Calculated properties

intermetallic Ta3Au (P4/mmm, #123) was studied in r²SCAN, where its ħω_p equals 4.84 eV, its √⟨v_F²⟩ equals 4.38 ×10⁵ m/s, its electrical resistivity times electron MFP equals 9.66 ×10⁻¹⁶ Ω m², its lowest free-carrier plasma energy equals 4.81 eV, its maximum plasma energy ħω_p equals 4.91 eV and its ρλ product along the best axis equals 9.64 ×10⁻¹⁶ Ω m².
Within r²SCAN, intermetallic PtAgAu6 (P4/mmm, #123) is found to have a ħω_p of 6.36 eV, a √⟨v_F²⟩ of 10.1 ×10⁵ m/s, an electrical resistivity times electron MFP of 13.6 ×10⁻¹⁶ Ω m², a lowest free-carrier plasma energy of 5.82 eV, a maximum plasma energy ħω_p of 6.62 eV and a ρλ product along the best axis of 12.7 ×10⁻¹⁶ Ω m².
Within r2SCAN+rVV10, Sr6PS4 (Cmcm) is found to have a ħω_p of 0.19 eV, a √⟨v_F²⟩ of 1.65 ×10⁵ m/s, a lowest free-carrier plasma energy of 0.15 eV, a maximum plasma energy ħω_p of 0.22 eV and a degree of spin polarization of the current of 2 %.
Within r²SCAN, intermetallic HfPt5Zn4 (P4/mmm, #123) is found to have a ħω_p of 5.76 eV, a √⟨v_F²⟩ of 6.94 ×10⁵ m/s, an electrical resistivity times electron MFP of 11.1 ×10⁻¹⁶ Ω m², a lowest free-carrier plasma energy of 5.02 eV, a maximum plasma energy ħω_p of 6.10 eV and a ρλ product along the best axis of 9.20 ×10⁻¹⁶ Ω m².
intermetallic ZrNi2Al5 (I4/mmm, #139) was studied in r²SCAN, where its ħω_p equals 4.21 eV, its √⟨v_F²⟩ equals 5.81 ×10⁵ m/s, its electrical resistivity times electron MFP equals 16.7 ×10⁻¹⁶ Ω m², its lowest free-carrier plasma energy equals 2.90 eV, its maximum plasma energy ħω_p equals 4.74 eV and its ρλ product along the best axis equals 13.3 ×10⁻¹⁶ Ω m².
Within r²SCAN, intermetallic CuAu4Zn2Sn (R-3m, #166) is found to have a ħω_p of 7.42 eV, a √⟨v_F²⟩ of 11.1 ×10⁵ m/s, an electrical resistivity times electron MFP of 10.4 ×10⁻¹⁶ Ω m², a lowest free-carrier plasma energy of 7.39 eV, a maximum plasma energy ħω_p of 7.46 eV and a ρλ product along the best axis of 10.3 ×10⁻¹⁶ Ω m².
Within r²SCAN, intermetallic Mg3Pd2Ag3 (P-62m, #189) is found to have a ħω_p of 6.86 eV, a √⟨v_F²⟩ of 9.89 ×10⁵ m/s, an electrical resistivity times electron MFP of 11.4 ×10⁻¹⁶ Ω m², a lowest free-carrier plasma energy of 6.00 eV, a maximum plasma energy ħω_p of 7.25 eV and a ρλ product along the best axis of 10.7 ×10⁻¹⁶ Ω m².
Within r²SCAN, nickel zinc germanide (Ni2Zn3Ge) (Fd-3m, #227) is found to have a ħω_p of 4.77 eV, a √⟨v_F²⟩ of 6.08 ×10⁵ m/s and an electrical resistivity times electron MFP of 13.6 ×10⁻¹⁶ Ω m².
Zr3Ir2Si3 (Cmcm) was studied in r²SCAN, where its ħω_p equals 3.24 eV, its √⟨v_F²⟩ equals 3.36 ×10⁵ m/s, its electrical resistivity times electron MFP equals 17.3 ×10⁻¹⁶ Ω m², its lowest free-carrier plasma energy equals 3.22 eV, its maximum plasma energy ħω_p equals 3.26 eV and its ρλ product along the best axis equals 16.1 ×10⁻¹⁶ Ω m².
intermetallic PdPt2Ag (R-3m, #166) was studied in r²SCAN, where its ħω_p equals 6.39 eV, its √⟨v_F²⟩ equals 5.26 ×10⁵ m/s, its electrical resistivity times electron MFP equals 7.41 ×10⁻¹⁶ Ω m², its lowest free-carrier plasma energy equals 3.94 eV, its maximum plasma energy ħω_p equals 7.32 eV and its ρλ product along the best axis equals 5.81 ×10⁻¹⁶ Ω m².
Within r2SCAN+rVV10, Ga1 La4 S1 Se2 (P2/m, #10) is found to have a ħω_p of 2.90 eV, a √⟨v_F²⟩ of 4.21 ×10⁵ m/s, an electrical resistivity times electron MFP of 26.8 ×10⁻¹⁶ Ω m², a lowest free-carrier plasma energy of 2.71 eV, a maximum plasma energy ħω_p of 3.23 eV and a ρλ product along the best axis of 23.5 ×10⁻¹⁶ Ω m².
Within r²SCAN, zirconium manganese boride (ZrMn3B2) (P6/mmm, #191) is found to have a ħω_p of 3.97 eV, a √⟨v_F²⟩ of 3.98 ×10⁵ m/s, an electrical resistivity times electron MFP of 14.0 ×10⁻¹⁶ Ω m², a lowest free-carrier plasma energy of 3.02 eV, a maximum plasma energy ħω_p of 5.38 eV and a ρλ product along the best axis of 9.20 ×10⁻¹⁶ Ω m².
BaNiRh2 (R3m) was studied in r²SCAN, where its ħω_p equals 3.18 eV, its √⟨v_F²⟩ equals 2.85 ×10⁵ m/s, its electrical resistivity times electron MFP equals 19.0 ×10⁻¹⁶ Ω m², its lowest free-carrier plasma energy equals 0.60 eV, its maximum plasma energy ħω_p equals 3.87 eV and its ρλ product along the best axis equals 12.9 ×10⁻¹⁶ Ω m².
calcium ruthenium boride (CaRuB) (P-6m2, #187) was studied in r²SCAN, where its ħω_p equals 5.74 eV, its √⟨v_F²⟩ equals 8.11 ×10⁵ m/s, its electrical resistivity times electron MFP equals 12.9 ×10⁻¹⁶ Ω m², its lowest free-carrier plasma energy equals 2.76 eV, its maximum plasma energy ħω_p equals 6.75 eV and its ρλ product along the best axis equals 9.74 ×10⁻¹⁶ Ω m².
intermetallic FeRh5Ga6 (Immm, #71) was studied in r²SCAN, where its ħω_p equals 3.27 eV, its √⟨v_F²⟩ equals 5.06 ×10⁵ m/s, its electrical resistivity times electron MFP equals 25.1 ×10⁻¹⁶ Ω m², its lowest free-carrier plasma energy equals 3.03 eV, its maximum plasma energy ħω_p equals 3.55 eV and its ρλ product along the best axis equals 21.9 ×10⁻¹⁶ Ω m².
Pd7Sn3 (C2/m) was studied in r²SCAN, where its ħω_p equals 4.72 eV, its √⟨v_F²⟩ equals 5.49 ×10⁵ m/s, its electrical resistivity times electron MFP equals 13.4 ×10⁻¹⁶ Ω m², its lowest free-carrier plasma energy equals 4.01 eV, its maximum plasma energy ħω_p equals 5.45 eV and its ρλ product along the best axis equals 11.1 ×10⁻¹⁶ Ω m².
Within r²SCAN, Sc3MgAl2 (P4/mmm) is found to have a ħω_p of 3.16 eV, a √⟨v_F²⟩ of 3.58 ×10⁵ m/s, an electrical resistivity times electron MFP of 19.3 ×10⁻¹⁶ Ω m², a lowest free-carrier plasma energy of 2.84 eV, a maximum plasma energy ħω_p of 3.30 eV and a ρλ product along the best axis of 16.6 ×10⁻¹⁶ Ω m².
intermetallic Hf6CrRu5 (Immm, #71) was studied in r²SCAN, where its ħω_p equals 3.37 eV, its √⟨v_F²⟩ equals 4.50 ×10⁵ m/s, its electrical resistivity times electron MFP equals 23.3 ×10⁻¹⁶ Ω m², its lowest free-carrier plasma energy equals 3.23 eV, its maximum plasma energy ħω_p equals 3.49 eV and its ρλ product along the best axis equals 21.4 ×10⁻¹⁶ Ω m².
Within r²SCAN, intermetallic V2Ni5Pt5 (C2/m, #12) is found to have a ħω_p of 2.72 eV, a √⟨v_F²⟩ of 2.00 ×10⁵ m/s, an electrical resistivity times electron MFP of 15.4 ×10⁻¹⁶ Ω m², a lowest free-carrier plasma energy of 2.52 eV, a maximum plasma energy ħω_p of 2.98 eV and a ρλ product along the best axis of 12.6 ×10⁻¹⁶ Ω m².
As1 La6 Si2 Te3 (C2/m, #12) was studied in r2SCAN+rVV10, where its ħω_p equals 2.59 eV, its √⟨v_F²⟩ equals 5.84 ×10⁵ m/s, its electrical resistivity times electron MFP equals 43.3 ×10⁻¹⁶ Ω m², its lowest free-carrier plasma energy equals 2.38 eV, its maximum plasma energy ħω_p equals 2.75 eV and its ρλ product along the best axis equals 38.3 ×10⁻¹⁶ Ω m².
Within r²SCAN, Ca2LaRh (Pnma) is found to have a ħω_p of 1.66 eV, a √⟨v_F²⟩ of 2.53 ×10⁵ m/s, an electrical resistivity times electron MFP of 47.4 ×10⁻¹⁶ Ω m², a lowest free-carrier plasma energy of 1.58 eV, a maximum plasma energy ħω_p of 1.81 eV and a ρλ product along the best axis of 39.9 ×10⁻¹⁶ Ω m².
Within r2SCAN+rVV10, mercury gallium iodide (Hg3GaI) (P1, #1) is found to have a ħω_p of 2.34 eV, a √⟨v_F²⟩ of 5.71 ×10⁵ m/s, an electrical resistivity times electron MFP of 54.9 ×10⁻¹⁶ Ω m², a lowest free-carrier plasma energy of 1.47 eV, a maximum plasma energy ħω_p of 3.32 eV and a ρλ product along the best axis of 28.9 ×10⁻¹⁶ Ω m².
Within r²SCAN, intermetallic Mo4Rh3Ir2 (C2/m, #12) is found to have a ħω_p of 4.86 eV, a √⟨v_F²⟩ of 4.50 ×10⁵ m/s, an electrical resistivity times electron MFP of 10.1 ×10⁻¹⁶ Ω m², a lowest free-carrier plasma energy of 3.92 eV, a maximum plasma energy ħω_p of 5.29 eV and a ρλ product along the best axis of 8.31 ×10⁻¹⁶ Ω m².
intermetallic Ti2AlSn (I-4m2, #119) was studied in r²SCAN, where its ħω_p equals 3.70 eV, its √⟨v_F²⟩ equals 3.91 ×10⁵ m/s, its electrical resistivity times electron MFP equals 14.7 ×10⁻¹⁶ Ω m², its lowest free-carrier plasma energy equals 3.59 eV, its maximum plasma energy ħω_p equals 3.75 eV and its ρλ product along the best axis equals 13.9 ×10⁻¹⁶ Ω m².